Simulation summary

Task: estimate the HSE06 hybrid DFT result for tetragonal Ba2CaAl (P4mm, #99).
Answer: B0 14 GPa

Task: estimate the DFT (PBEsol) result for monoclinic TaMoIr10 (C2/m, #12).
Answer: B0 365 GPa

Task: estimate the SevenNet-l3i5+D3(BJ) (machine-learned potential) result for Na2CdTiO4 (I-4).
Answer: B0 67 GPa

Q: What does DFT (PBEsol) give for orthorhombic BeZnTe2 (Pmc21, #26)?
A: The B0 is 55 GPa.

Q: What does PET-OMAD-S (machine-learned potential) give for rhombohedral PdSnSe2 (R-3m, #166)?
A: The B0 is 83 GPa.

Q: What does PET-OMAD-S (machine-learned potential) give for orthorhombic NbWMo2 (Imm2, #44)?
A: The B0 is 243 GPa.

Task: estimate the DFT (PBEsol) result for rhombohedral In5Al2As5Sb2 (R3m, #160).
Answer: B0 54 GPa

Task: estimate the PET-MAD-S 1.6 (machine-learned potential) result for tetragonal CuInSiSe4 (I-4, #82).
Answer: B0 38 GPa

As measured, K (Im-3m) has a bulk modulus of 3.3 GPa (300 K).
Q: What does r2SCAN meta-GGA give for hcp K?
A: The B0 is 4 GPa.

Q: What does PET-OMAD-S (machine-learned potential) give for tetragonal CaZrPt2Al (I-4m2, #119)?
A: The B0 is 109 GPa.

Task: estimate the DFT (PBEsol) result for trigonal SrCd2Bi2 (P-3m1, #164).
Answer: B0 37 GPa

Q: What does PET-OMAD-S (machine-learned potential) give for HfSnGe2O8 (C2/m)?
A: The B0 is 214 GPa.

Task: estimate the SevenNet-l3i5 (machine-learned potential) result for cubic HfAuLi2 (F-43m, #216).
Answer: B0 82 GPa

Task: estimate the r2SCAN meta-GGA result for Ti2FeSn3 (Cmmm) (remark: not the ground state; doubtful).
Answer: B0 84 GPa

Q: What does PET-MAD-S 1.6 (machine-learned potential) give for orthorhombic HfTaTi2N4 (Pmm2, #25)?
A: The B0 is 238 GPa.

Q: What does MACE-MPA-0 (machine-learned potential) give for rhombohedral Cs2Sn2O3 (R-3m, #166)?
A: The B0 is 17 GPa.

Q: What does DFT (PBEsol) give for hexagonal FrYO2 (P63/mmc, #194)?
A: The B0 is 87 GPa.

Task: estimate the HSE06 hybrid DFT result for tetragonal La3AuGa2 (P4/mmm, #123).
Answer: B0 57 GPa

Q: What does PET-MAD-S 1.6 (machine-learned potential) give for orthorhombic ordered Ta2.5Nb1.5Pt (Amm2, #38)?
A: The B0 is 161 GPa.

Q: What does HSE06 hybrid DFT give for orthorhombic Sc3SeS2 (Immm, #71)?
A: The B0 is 101 GPa.

Task: estimate the DFT (PBEsol) result for cubic Li2ZnSi (F-43m, #216).
Answer: B0 62 GPa

Q: What does PET-MAD-S 1.6 (machine-learned potential) give for Mg3Zn2Sn (P4/mmm)?
A: The B0 is 48 GPa.

Task: estimate the PET-OMAD-S (machine-learned potential) result for tetragonal Ta2PdSb3 (P-4m2, #115).
Answer: B0 147 GPa

Task: estimate the rVV10 result for monoclinic In2Al4Se3S3 (Cm, #8).
Answer: B0 27 GPa

Q: What does DFT (PBEsol) give for trigonal CsTlZrF6 (P312, #149)?
A: The B0 is 15 GPa.

Task: estimate the DFT (PBEsol) result for tetragonal VMo3Cu4Al4 (I4mm, #107).
Answer: B0 165 GPa

Task: estimate the HSE06 hybrid DFT result for monoclinic Gd3Na2InS6 (C2/m, #12).
Answer: B0 45 GPa

Q: What does SevenNet-0 (machine-learned potential) give for BaYNO (P4/mmm)?
A: The B0 is 89 GPa.

Q: What does PET-OMAD-S (machine-learned potential) give for trigonal Sc2O2S (P-3m1, #164)?
A: The B0 is 143 GPa.

Task: estimate the DFT (PBEsol) result for orthorhombic GaAl2P2Sb (Imm2, #44).
Answer: B0 73 GPa

Q: What does DFT (PBEsol) give for tetragonal Cr2NiPt5 (I4/mmm, #139)?
A: The B0 is 254 GPa.

Q: What does DFT (PBEsol) give for rhombohedral Ca2AgZn3 (R-3m, #166)?
A: The B0 is 58 GPa.